We ran PBEsol+D3 on LiH3S2 (No. 12) and found that its enthalpy of formation is -0.59 eV per atom. When BaGa2Se4 (No. 66) is calculated with r²SCAN+D4 (remark: doubtful: it includes the strain energy of another functional's geometry), the enthalpy of formation is -1.27 eV per atom. We ran DFT-r2SCAN on AgInSTe (I212121) and found that its enthalpy of formation is -0.45 eV per atom. When KCl2 (No. 139) is calculated with MACE-MPA-0 (machine-learned potential), the enthalpy of formation is -1.45 eV per atom. When Ir2Si (No. 189) is calculated with DFT (LDA) (remark: doubtful: it includes the strain energy of another functional's geometry), the enthalpy of formation is -0.33 eV per atom. When MgNiPdAl (I4/mmm) is calculated with TM, the enthalpy of formation is -0.55 eV per atom. When YAuNiGe2 (No. 119) is calculated with DFT-PBEsol, the enthalpy of formation is -0.60 eV per atom. We ran rVV10 on Sn3S2Se4 (Cm) and found that its enthalpy of formation is -0.36 eV per atom. We ran DFT-HSE06 on MgHfZrPd (No. 99) (remark: doubtful: it includes the strain energy of another functional's geometry) and found that its enthalpy of formation is -0.47 eV per atom. When TiCu2Ir (No. 25) is calculated with MACE-MPA-0 (machine-learned potential), the enthalpy of formation is -0.32 eV per atom. We ran DFT-PBEsol on LaGdLu2Co4Si4 (Imm2) and found that its enthalpy of formation is -0.76 eV per atom. When HfPt2S4Se2 (No. 164) is calculated with rVV10, the enthalpy of formation is -0.82 eV per atom. We ran WC on BaWO3 (No. 221) and found that its enthalpy of formation is -2.46 eV per atom. We ran r²SCAN+rVV10 on Mo3S4Se2 (P3m1) and found that its enthalpy of formation is -0.68 eV per atom. When NbW3S8 (No. 166) is calculated with rVV10, the enthalpy of formation is -0.76 eV per atom. We ran PET-OMAD-S (machine-learned potential) on Mg7In (No. 225) and found that its enthalpy of formation is -0.04 eV per atom.